DFT results

Cu<sub>5</sub>Ag<sub>2</sub> (001) (I4/mmm, #139), film thickness 11.9 Å
functional: PET-OMat-S (machine-learned potential)
E<sub>surf</sub>: 0.84 J/m^2

SrGeF, slab model of the (11-20) surface, slab thickness of about 8 Å, indexed in the ordered cell, Ge atoms nearest the surface replaced with Si
functional: PBEsol
average nearest-neighbour interatomic distance: 2.422 Å
thickness between the outermost atoms: 6.429 Å
nearest-neighbour separation between a substitutional atom and the host film: 2.441 Å